DFT results

Task: estimate the optB88-vdW result for Si at the Ge position (Si<sub>Ge</sub>) in Ni<sub>5</sub>SnGe in P4/mmm (1 in 4) (remark: doubtful: it includes the strain energy of another functional's geometry).
Answer: substitution energy -0.8 eV

Task: estimate the PET-MAD-S 1.6 (machine-learned potential) result for Fr<sub>4</sub>CuBr<sub>3</sub> in Cmmm.
Answer: shear modulus (Hill average) 3.56 GPa, Young's modulus (Hill average) 9.64 GPa, Poisson's ratio (Hill average) 0.355, longitudinal speed of sound in a polycrystal 1.764 km/s, transverse speed of sound in a polycrystal 0.837 km/s and elastic Debye temperature 76.68 K